Simulation summary

Q: What does r2SCAN give for SrF₂ [Fm3̄m] (fluorite-type structure, in tension along [110], other stresses relaxed) (remark: past the first instability in r2SCAN)?
A: The bond distance r_Sr–F (bond with the largest elongation, ε_tensile = 30%) is 2.998 Å and the bond distance r_Sr–F (bond with the largest elongation, ε_tensile = 32.5%) is 3.048 Å.